{"compound": "SbAsTe2S", "space_group": "R3m", "method": "rev-vdW-DF2", "volume per atom [Å^3/atom]": 27.8}
{"compound": "NaPbLaTe3", "space_group": "Imm2", "system": "temperature: 600, bands: hse06, carriers: holes, doping: 19", "method": "AMSET without the carriers' screening of phonons (r²SCAN's bands fitted to HSE06's, with spin-orbit coupling)", "μp at 600 K from AMSET [cm²/(V s)]": 12, "AMSET hole mobility along the second-best axis at 600 K [cm²/(V s)]": 5, "ratio of POP to total scattering rate for holes in the pristine crystal at T = 600 K [%]": 97, "hole POP scattering rate at 600 K (undoped crystal) [per ps]": 284.6, "AMSET carrier mobility at a p-type doping level of 10¹⁹ cm⁻³ and T = 600 K [cm²/(V s)]": 12, "electrical conductivity σ computed with AMSET for 10¹⁹ cm⁻³ hole doping at 600 K [S/cm]": 19}
{"compound": "MgMnO2", "space_group": "R-3m", "system": "temperature: 300", "method": "Boltzmann equation in PET-OMat, on a structure that the potential relaxed and DFT didn't", "MLIP-BTE ⟨κ_lat⟩ at 300 K [W/(m·K)]": 12.22, "largest eigenvalue of the κl tensor at 300 K (MLIP + BTE) [W/(m·K)]": 12.86, "smallest eigenvalue of κ_lat (ML potential, phonon BTE, T = 300 K) [W/(m·K)]": 10.93, "κL,max/κL,min at 300 K (MLIP, BTE)": 1.18, "mean lattice contribution to the thermal conductivity at 300 K with all elements monoisotopic (Boltzmann equation, machine-learnt potential) [W/(m·K)]": 12.39, "average phonon linewidth as a percentage of frequency at 300 K from a BTE calculation with a machine learning potential (MLP) [%]": 2.30}
{"compound": "TaSbO5", "space_group": "P-1", "system": "temperature: 300", "method": "HSE06", "HSE06 BTE lattice thermal conductivity κL in the best-conducting direction at 300 K [W/(m·K)]": 19.99, "orientation-averaged phonon thermal conductivity at 300 K excluding phonon-isotope scattering (BTE with the HSE06 hybrid functional) [W/(m·K)]": 16.27, "4ph share of the total scattering rate of heat-carrying phonons at 300 K (HSE06 phonon BTE) [%]": 3.0, "cutoff MFP giving half of the total lattice thermal conductivity at 300 K by the BTE with the HSE06 hybrid functional [nm]": 89.2, "aa component of the lattice thermal conductivity tensor at 300 K (phonon Boltzmann equation, DFT-HSE06) [W/(m·K)]": 14.06, "HSE06-BTE κl ∥ b at 300 K [W/(m·K)]": 14.08}
{"compound": "CsBaCdGaTe4", "space_group": "C2/c", "method": "HSE06", "heat of formation [eV atom⁻¹]": -1.02}
{"compound": "CsRbBi2", "space_group": "P212121", "method": "HSE06", "theoretical Eg^dir [eV]": 0.76, "theoretical band gap including spin-orbit coupling [eV]": 0.49}
{"compound": "Ag2CdGeO4", "space_group": "I-4", "method": "r²SCAN, with independent particles", "imaginary part of the film's refractive index at 248 nm": 0.67, "Re(ñ) of the film at 248 nm": 2.14}
{"compound": "Ba7Ca2Mn5O20", "space_group": "C2", "method": "r²SCAN+U", "theoretical energy gap [eV]": 1.48}